Computed values

According to r2SCAN, Ta3In (space group No. 223) has a calculated density of 14.68 g/cm³, a mean nearest-neighbor separation of 2.727 Å, an a of 5.299 Å and an average distance from In to its 12 nearest neighbors of 2.962 Å.
At the PBEsol level, MgHfNiCu (space group No. 216) shows a frequency of the lowest Γ-point optical mode (negative values denote imaginary frequencies) of 113.7 cm-1.
At the PBEsol level, CsRbCa2H6 (space group No. 225) shows a cell volume per atom of 18.3 Å³ per atom.
According to PBEsol, the (11-20) facet of CsSnSbBr6 (space group No. 149) (11.2 Å thick) has a surface energy per unit area of 0.09 J m⁻².
According to vdW-DF-cx, the point defect v_Ir^{0} (site 3 of 4) in ZrTa3Ir4Si4 (space group No. 6) (supercell size: 24 atoms, reference: pure elements) (remark: doubtful: it includes the strain energy of another functional's geometry) has an E_form of 2.89 eV.
According to r2SCAN, a neutral H interstitial in Cu2MnZrS4 (space group Fmm2) (32-atom cell) has a calculated maximum gap around the Fermi energy of 0.574 eV and a calculated HOMO-LUMO gap of 0.574 eV.
At the PBEsol level, the point defect v_Mn^{0} in ZrMnRh2 (space group No. 123) (32-site supercell) (remark: not the ground state) shows an average DOS within approximately ±0.4 eV of the Fermi level of 0.585 states/eV per atom, a spin polarisation in the vicinity of the Fermi level of 9.14 % and a net spin magnetic moment per cell of 31.97 μB.
At the HISS level, a neutral Hf-on-Mn antisite in MgMnHfSe4 (space group Imma) (28-atom cell) shows a net spin magnetic moment per cell of 5.381 μB and a highest spin moment of any atom of 4.589 μB.